[DFT (PBEsol)] sodium aluminum zirconium nitride (NaAlZr6N8) (space group P3m1): average volume per atom = 12 Å³/atom